DFT results

Compound  Symmetry  Functional  Remark  Result
Co1 In1 Pd1 Sc1  F-43m  DFT (r2SCAN)  -  formation energy -0.58 eV per atom
Al1 Au6 Zr1  P4/mmm  EAM (force field)  doubtful: it relaxed to a cell whose proportions differ from the given one's by over 8%  elastic constant C44 32.66 GPa; Poisson's ratio (Hill average) 0.430; longitudinal speed of sound in a polycrystal 3.176 km/s; transverse speed of sound in a polycrystal 1.116 km/s; elastic Debye temperature 143.7 K